Simulation summary

FeCo6Pd (space group P3m1, no. 156) was studied in GGA-PBEsol, where its ΔE_f equals 0.08 eV/atom. ZrInSb2 (space group Amm2, no. 38) was studied in r²SCAN, where its ΔE_f equals -0.43 eV/atom. Ti3Rh (space group Cmcm, no. 63) was studied in GGA-PBEsol, where its ΔE_f equals -0.45 eV/atom. Within r²SCAN, Cs2ZnF5 (space group P4/mmm, no. 123) is found to have a ΔE_f of -2.53 eV/atom. WMo2Ge6 (space group Fmmm, no. 69) was studied in GGA-PBEsol, where its ΔE_f equals -0.17 eV/atom. CuHfP2 (space group P4/nmm, no. 129) was studied in HSE (remark: doubtful: it includes the strain energy of another functional's geometry), where its ΔE_f equals -0.78 eV/atom. Within r²SCAN, ZrPd5In4 (space group P4/mmm, no. 123) is found to have a ΔE_f of -0.59 eV/atom. Within r²SCAN, Nb2VWC3 (space group R3m, no. 160) is found to have a ΔE_f of -0.41 eV/atom. TaNbSn2S4Se4 (space group P-1) was studied in vdW-DF2 (remark: doubtful: it includes the strain energy of another functional's geometry), where its ΔE_f equals -0.67 eV/atom. Y3NiCu2Al3 (space group P-62m, no. 189) was studied in HSE (remark: doubtful: it includes the strain energy of another functional's geometry), where its ΔE_f equals -0.55 eV/atom. In3Al2NP4 (space group Cm, no. 8) was studied in HSE, where its ΔE_f equals -0.41 eV/atom. Au4In5Sn3 (space group R3m, no. 160) was studied in HSE, where its ΔE_f equals -0.20 eV/atom. BiSb5Te8 (space group Immm, no. 71) was studied in HSE, where its ΔE_f equals -0.07 eV/atom. Pt5Al (space group Cmmm, no. 65) was studied in r²SCAN, where its ΔE_f equals -0.49 eV/atom. Within PET-OMat-S (machine-learned potential), Ti2Ta2Zn (space group Fmmm) is found to have a ΔE_f of -0.04 eV/atom. In3GaS6 (space group P1) was studied in r²SCAN, where its ΔE_f equals -0.75 eV/atom.